Computed values

bare Ru(0001) surface, band of the antisymmetric Ru-C stretch of C bonded to two C and four Ru (mixed with the antisymmetric Ru-C stretch of CH bonded to two C and two Ru; one mode per cell) at the reacting site after the step RuCp2 → C10H9Ru* + H* (RuCp2 dissociates at a C-H bond of a ring), 1.0 nm² surface cell | GGA-PBEsol (remark: not checked against measurements; the product may have lower forms) | IR intensity per cell with the field normal to the surface: 4.3 km/mol
gaseous Ir(EtCp)(C2H4)2, name: (ethylcyclopentadienyl)bis(ethylene)iridium | G0W0@ωB97X-D3(BJ)//ωB97X-D3(BJ) (remark: not checked against measurements) | ionisation energy of occupied level 25, counted from the highest, degenerate levels grouped: 24.8 eV | ionisation energy of occupied level 26, counted from the highest, degenerate levels grouped: 27.3 eV
ordered Hf0.5Zr0.5O2 (space group Pc), complex of Ga incorporated on the Hf sublattice and Ga incorporated on the Hf sublattice, polar orthorhombic phase, Hf and Zr in alternate (001) planes, charge -2, atom: Ga with 6 O at 1.94 to 2.28 Å, part of the defect | PBEsol ΔSCF on r2SCAN geometries (remark: such values missed their lab check, which had only other elements) | Ga 2p core-level shift with respect to Ga_Hf in the -1 charge state: -0.17 eV
SiC (space group F-43m), P on Si's site at the C core of the Lomer edge dislocation, Burgers vector 1/2⟨110⟩, line along ⟨110⟩, glide plane (001), core structure: 5/7 ring, one defect per 12.3 Å of line | r2SCAN meta-GGA (remark: this method missed its lab check in Si; the crystal between the cell's cores is strongly sheared) | segregation energy to the dislocation for charge state +1, sign chosen so that positive means attraction: 0.65 eV
elementary step IrF6* + H* ⟶ IrF5* + HF* on H-precovered Ir(211) at 5.5 H per nm², supercell area of 1.09 nm² | RPBE//rev-vdW-DF2 (remark: only an estimate, as no saddle converged; it binds differently on the clean surface; the clean surface's value is doubtful) | transition-state energy relative to that on the clean surface, both referenced to the gas phase: 0.92 eV
tetragonal perovskite PTO, Pd incorporated on the Ti sublattice | HSE06 hybrid DFT | zero-phonon energy for electron capture at a centre of charge -1: 1.96 eV | E_rel (e⁻ capture at q = -1): 1.26 eV | average phonon energy for electron capture in charge state -1: 54 meV | HR factor S, lower limit (e⁻ capture, charge state -1): 23.5 | classical ΔE_b for nonradiative electron capture at charge -1: 0.10 eV | peak photon energy emitted if electron capture by the -1 charge state is radiative: 0.71 eV
amorphous gallium-zinc oxide (1:2 Ga:Zn), Zn atom (bonded to 4 O at 1.97 to 2.14 Å), defect-free quenched configuration #6 | HSE06 on r2SCAN geometries (remark: such values missed their lab check; a learned potential made the glass) | ⁶⁷Zn NMR quadrupolar coupling parameter C_Q: 24.2 MHz
magnesia (MgO) (space group Fm-3m), complex of Na incorporated on the Mg sublattice and B incorporated on the Mg sublattice, charge 0, atom: B with 3 O at 1.40 to 1.43 Å, 2 Mg at 2.43 to 2.44 Å and 1 Na at 2.44 Å, part of the defect | PBEsol ΔSCF on r2SCAN geometries (remark: such values missed their lab check, which had only other elements) | B 1s core-level shift with respect to B_Mg in the +1 charge state: -0.62 eV
In-Ga-Zn oxide (amorphous, 2:2:1 metal atomic ratio), O atom (of a hydroxyl; neighbours In at 2.32 Å (which has 6 O), In at 2.34 Å (5 O), In at 2.35 Å (6 O); H at 0.989 Å; 0.99 Å from the defect) at interstitial H (charge +1; as a hydroxyl; nearest metals In at 2.7 Å, Zn at 2.9 Å, In at 3.0 Å, Zn at 3.0 Å and In at 3.0 Å) | r2SCAN meta-GGA (remark: such values missed their lab check; a learned potential made the glass; includes a lasting rearrangement of the glass) | ¹⁷O quadrupolar coupling constant C_Q: -4.42 MHz | quadrupole asymmetry parameter η: 0.44
gaseous SnF3I, name: trifluoroiodotin | binary-encounter-Bethe (BEB) theory on Hartree-Fock orbitals with an ωB97M-V threshold (remark: this method missed its lab check) | peak electron-impact TICS: 9.74 Å²
gas-phase oxidative-addition pathway from MoCl4 + SiHCl3 to MoH(SiCl3)Cl4 | ωB97X-D3(BJ) | reaction entropy ΔS_r (298 K, 1 bar): -179.6 J/(mol K) | zero-point energy correction to the reaction enthalpy: 4.0 kJ/mol
alpha-aluminum oxide, complex of Cl incorporated on the O sublattice and Cl incorporated on the O sublattice, lowest-energy configuration for each charge state | HSE06 hybrid DFT (remark: not checked against measurements) | lowest principal value of the elastic dipole tensor for q = +2, E_F = E_VBM (positive = expansive): 28.0 eV | median eigenvalue of P_ij for q = +2 and E_F = E_v (positive = lattice expansion): 33.8 eV | largest principal value of the elastic dipole tensor in charge state +2 with the Fermi level at the VBM (positive for lattice expansion): 57.4 eV
the product complex of the gas-phase protolysis Pt(NH2)3F3 + NH3 → Pt(NH2)4F2 + HF, singlet | PBE0-D3(BJ)//ωB97X-D3(BJ) (remark: not checked against measurements; spin-contaminated) | enthalpy relative to the separated reactants at 298 K: -67.2 kJ/mol
outward F diffusion at W(100), 1.2 fluorine atoms per square nanometer, reaching the best surface site from the best buried site no deeper than 2.15 Å | r2SCAN+rVV10 on rescaled rev-vdW-DF2 geometries (remark: not checked against measurements) | zero-point-exclusive overall barrier height: 0.36 eV
bare Rh(111) surface, band of the symmetric Mo-O stretch of O bonded to Mo and Rh (one mode per cell) at the reacting site before the step MoO2Cl* → MoO2* + Cl* (earlier: MoO2Cl2 dissociates at its bond to Cl), 1.0 nm² surface cell | r2SCAN+rVV10 | ⟨d⟩ of the stretching bonds: 1.761 Å | Cartesian IFC between the bonded atoms in the bond direction: 31.4 eV/Å²
In-Ga-Zn oxide (amorphous, 10:1:1 metal atomic ratio), In atom (neighbours O at 2.11, 2.13, 2.16 and 2.22 Å; nearest metal In at 3.13 Å; 1.75 Å from the defect) with the most spin in its sphere at an O vacancy (charge +1; the missing O was bonded to 2 In and 1 Ga; nearest metals In at 1.8 Å, In at 2.2 Å, Ga at 2.8 Å, In at 3.2 Å and In at 3.5 Å) | HSE06 on r2SCAN geometries (remark: not checked against measurements; a learned potential made the glass; it may ionize in a larger cell; this method's Ga and In couplings were 30 to 70% too small in two measured radicals; the isotropic part lacks core polarization; this form is never the stable one in HSE06) | isotropic hyperfine parameter a for In-115: 4643 MHz | ¹¹⁵In hyperfine interaction along the principal axis of weakest coupling: 4546 MHz | principal hyperfine parameter A_ii of ¹¹⁵In (second largest in magnitude): 4556 MHz | largest-magnitude principal value of the ¹¹⁵In hyperfine tensor: 4827 MHz
gallium(III) nitride (GaN) (space group P63mc), Se substituting for N at an a-type threading edge dislocation (TED), Burgers vector 1/3⟨11-20⟩, line along [0001], glide plane (1-100), core structure: 5/7 ring, one defect per 10.4 Å of line | HSE06 on r2SCAN geometries (remark: the same calculation in r2SCAN missed its lab check in Si) | segregation energy to the dislocation for charge state +1, sign chosen so that positive means attraction: 2.28 eV
amorphous InGaZnO4 with 6.9 OH per nm², band of the bend of OH bonded to two Zn (mixed with the bend of OH bonded to Ga and In; the lower in wavenumber of 2 such; one mode per cell) at the reacting site before the step O-H* + O-SiH2(NEt2)* → (O)2SiH2* + HNEt2 (earlier: SiH2(NEt2)2 binds at O-H and loses NEt2 as HNEt2), 1.2 nm² cell | r2SCAN+rVV10 (remark: not checked against measurements; one small patch, and a learned potential made the glass) | IR intensity per cell with the field normal to the surface: 1.1 km/mol
rearranged form of bare monoclinic ZrO2(001), after replacing 11.2 O per nm² by S, reaction O(surface) + 1/2 S2(g) → S(surface) + 1/2 O2(g), 1.07 nm² cell | rev-vdW-DF2//r2SCAN+rVV10 (remark: not checked against measurements; a rebuilt layer, which a real surface needn't reach) | integral reaction energy at this coverage, averaged from zero coverage: 1.95 eV
Mg/Zr co-substituted AlN in the layered hexagonal phase, kept flat, with cation-site fractions of 8.33% and 8.33%, respectively, film constrained in plane to the (0001) net of the wurtzite phase, equibiaxial strain +3%, alloy modeled by one Al40Mg4Zr4N48 SQS | HSE06 on r2SCAN+rVV10 geometries (remark: not checked against measurements) | energy of the highest occupied state measured from the wurtzite film's, with the anions as the common reference: 0.79 eV | E_CBM − E_CBM(wurtzite film), aligned at the anions: 0.04 eV
ScF3(OH)(H2O)2⁻ (aq), dist. oct., spin mult. 1 | ωB97M-V/SMD//B3LYP-D4 with no outer waters | smallest Sc–F Wiberg bond index (WBI): 0.52 | largest Sc–F Wiberg bond order: 0.59 | Wiberg index W_Sc–OH: 0.68 | min. Sc–O(aqua) Wiberg bond order (WBO): 0.23 | largest Sc–O(water) Wiberg bond index: 0.24
hydroxyl-covered anatase TiO2(001) with a terminal OH density of 4.7 × 10¹⁴ cm⁻², surface Ti atom (bonded to 6 O; 1.5 Å below the adsorbate-free surface's top heavy atom) beside intact adsorbed Hf(NMe2)4, adsorbate coverage of 0.78 per nm² | HSE06 ΔSCF on r2SCAN+rVV10 geometries (remark: its lab check passed, but had no case like this; the real surface's full reconstruction is left out; at best metastable, as a reacted form is lower; less sure, as electrons probably drifted into a level that the hole pulls down; less sure for a transition metal in a compound) | Ti 2p3/2 core-level shift with respect to the substrate line: -0.19 eV
hydroxylated wurtzite ZnO(0001) (5.6 bridging OH/nm²), Si atom (in SiH3; bonded to 3 H, and to O of the surface) of reacted SiH4 (split into SiH3 (on O) and H (on Zn)), adsorbate coverage of 0.92 per nm² | HSE06 ΔSCF on r2SCAN+rVV10 geometries (remark: not checked against measurements; the slab has an unscreened polarization field; other products may be lower) | Si 2p3/2 binding energy shift relative to Si bonded to 4 H in gas-phase SiH4: -3.24 eV
Ge-doped AlSb (F-43m, 6.25% of Al sites substituted, 1.1×10²¹ cm⁻³), ordered neutral dopants, r2SCAN+rVV10 lattice parameters of the pristine host, spin-orbit coupling neglected | r2SCAN meta-GGA (remark: not checked against measurements) | theoretical host bandgap before doping: 1.469 eV
β-gallium(III) oxide (space group C2/m), complex of Mg incorporated on the Ga sublattice and Ge incorporated on the Ga sublattice, charge +1, spin 1/2, on the Ga site with 4 O at a mean 1.84 Å and the Ga site with 6 O at a mean 2.00 Å, about C1 symmetry, nucleus: Ga with 4 O at 1.82 to 1.91 Å, 3.27 Å from the atom with the most spin | HSE06 hybrid DFT (remark: the isotropic part lacks core polarization) | isotropic hf interaction constant a of ⁶⁹Ga: -39.6 MHz | ⁶⁹Ga anisotropic hyperfine parameter b (A∥ = a + 2b): 0.58 MHz
wurtzite Zn0.67Mg0.33O with Na on 8.33% of the cation sites and compensating vacancies on 4.17% of the O sites, stress-free, one quasi-random Zn28Mg16Na4O46 cell, uniform polarization reversal through the layered hexagonal structure | r2SCAN+rVV10 (remark: not checked against measurements) | polarization switching barrier: 46.3 meV per formula unit | reaction energy of polarization switching, E_final − E_initial, without dopant rearrangement: 12.7 meV per formula unit | half the switched polarization along c: 72.8 μC/cm2
Sn on Hf's site in amorphous Hf41Si11N48, mean over sites | r2SCAN meta-GGA (remark: a learned potential made the glass) | q_Bader(Sn): 1.10 e | Bader region volume of the Sn atom: 17.6 Å^3 | magnetic moment on Sn: 0 Bohr magnetons | minimum interatomic distance to Sn: 2.16 Å
In-Ga-Zn oxide (amorphous, 3:1:1 metal atomic ratio), In atom (bonded to 5 O and 1 H; to 6 O without the defect; 2.10 Å from the defect) at an O vacancy holding one H (charge -1; as H on metal; the missing O was bonded to 2 In and 2 Zn; nearest metals Zn at 1.8 Å, Zn at 1.9 Å, In at 2.1 Å, In at 2.6 Å and Zn at 3.7 Å) | HSE06 on r2SCAN geometries (remark: such values missed their lab check, which had only other elements; a learned potential made the glass; it may ionize in a larger cell; metals trap two of the electrons, and in HSE06 such forms are almost never as stable as charge +1) | ¹¹⁵In quadrupolar coupling constant C_Q: -192 MHz
amorphous In-Ga oxide (In:Ga = 2:1), O atom (bonded to 3 In and 1 Ga; 2.47 Å from the defect) at an O vacancy holding one H (charge +1; as H on metal; the missing O was bonded to 2 In and 1 Ga; nearest metals Ga at 2.0 Å, In at 2.1 Å, In at 2.2 Å, In at 3.4 Å and In at 3.6 Å) | r2SCAN meta-GGA (remark: not checked against measurements; a learned potential made the glass; includes a lasting rearrangement of the glass; without the cell's charged background, about 0.2 eV higher per unit of positive charge; with the core hole its sign may differ) | O 1s binding energy shift without final-state effects, relative to the O average in the defect-free film: 0.33 eV | ΔE_B(O 1s, initial state) with respect to the same site in the defect-free cell: 0.32 eV
ordered In0.25Al0.75P (space group P-43m), Cu incorporated on the In sublattice, ordered alloy, at the chemical-potential limit that minimizes the defect formation energy, μ_Cu = -0.08 eV and μ_In = -0.54 eV referenced to the elements | r2SCAN with HSE06 band edges (remark: the defect may not keep this charge in a larger cell; not checked against measurements) | formation energy in the +2 charge state with the Fermi level at the valence band maximum: 2.52 eV
O vacancy filled by one H in amorphous In-Hf-Zn oxide, In:Hf:Zn atomic ratio 3:1:2 | DD-PBE0 (remark: a learned potential made the glass; not checked against measurements) | standard deviation across sites of the minimum activation energy for a single hop of H from a metal to a hydroxyl, in the +1 charge state: 0.29 eV | σ of the lowest single-hop E_m over sites (H transfer from metal to metal, charge +1): 0.52 eV
monoclinic hafnia (space group P21/c), complex of an O vacancy and Y incorporated on the Hf sublattice, 3-coordinate O site, mean O–Hf bond length 2.08 Å, spin-only moments 0 μB (charge +1) and 1 μB (charge 0), charge 0 in a higher-lying local minimum | r2SCAN meta-GGA | mass-weighted atomic displacement between the relaxed +1 and 0 charge states: 3.38 amu^½ Å | maximum atomic displacement between charge states +1 and 0: 0.26 Å